Simulation summary

| compound | space group | functional | remark | net magnetic moment μ [μB per atom] | expt. |
|---|---|---|---|---|---|
| tetragonal CaCu2Ge2 | I4/mmm | DFT (r2SCAN) | - | 0.00 | - |
| triclinic K2VO2(AsO4) | P1 | r2SCAN+rVV10 | - | 0.00 | - |
| tetragonal Fe2O3 (ferric oxide) | P42/ncm | r2SCAN+U | - | 0.00 | Fe2O3 (phase not stated): saturation moment per atom = 0.48 μB (saturation moment at 0 K, printed per Fe atom, ferromagnetic form) |
| cubic MnZr3N4 | Pm-3m | DFT (r2SCAN) | - | 0.00 | - |
| cubic Na6O(SeO4)2 | Fm-3m | DFT (r2SCAN) | - | 0.00 | - |
| orthorhombic Ni5SnSi3P | Cmc21 | DFT (r2SCAN) | - | 0.00 | - |
| tetragonal Rb2CoF4 | I4/mmm | r2SCAN+rVV10 | - | 0.00 | - |
| rhombohedral KFe3O5 | R32 | DFT (r2SCAN) | - | 0.00 | - |
| triclinic Rb2CrSnCl6 | P-1 | r2SCAN+rVV10 | - | 0.00 | - |
| monoclinic Co3Fe6Ge3O16 | Cm | r2SCAN+U | the magnetic order is undecided | 0.75 | - |
| Be2AsI | Pmmn | r2SCAN+rVV10 | - | 0.00 | - |
| BeMnCrS4 | Pnma | DFT (r2SCAN) | - | 1.00 | - |
| Pu3Rh9Pb2B4 | P6/mmm | DFT-PBE | - | 0.88 | - |
| tetragonal Cs2SrSn4 | I4/mcm | DFT-PBE | - | 0.00 | - |
| monoclinic La2AlRhO6 | P21/c | r2SCAN+rVV10 | - | 0.00 | - |
| tetragonal Ca5Ag3 | I4/mcm | DFT-PBE | - | 0.00 | - |
| Cs2RhH5 | P4/mmm | DFT (r2SCAN) | - | 0.00 | - |
| C38-type manganese aluminum germanide | - | DFT (LDA) | - | 0.53 | saturation moment per atom = 0.567 μB (Cu2Sb type) |
| tetragonal Ba2GdCu3O6 | P4/mmm | DFT (r2SCAN) | - | 0.00 | - |
| monoclinic GeAs2O4F2 | C2/c | DFT-PBE | - | 0.00 | - |
| tetragonal CdFeMo2O8 | I-4 | DFT (r2SCAN) | - | 0.00 | - |
| rhombohedral RbPbBr3 (rubidium lead bromide) | R-3 | DFT (r2SCAN) | - | 0.00 | - |
| TiO2 | P-62m | DFT-PBE | - | 0.00 | - |
| KBaSb2O6 | Fm-3m | DFT (r2SCAN) | - | 0.00 | - |
| orthorhombic NaCrO4 | Cmcm | DFT (r2SCAN) | - | 0.17 | - |
| brucite-type cadmium hydroxide | - | r2SCAN+D4 | - | 0.00 | - |
| orthorhombic KMnO2 | Pmmn | hybrid DFT (HSE06) | - | 0.00 | - |
| rhombohedral Ba8Ta3V3O23 | R3m | DFT (r2SCAN) | - | 0.00 | - |
| hexagonal LuCl2F | P63/mmc | r2SCAN+rVV10 | - | 0.00 | - |
| triclinic Mn3S14 | P-1 | DFT-PBE | - | 0.00 | - |
| KCaAlF6 | P42/mmc | DFT-PBE | - | 0.00 | - |
| monoclinic Hg3S2 | C2/c | HSE06+D3 | - | 0.00 | - |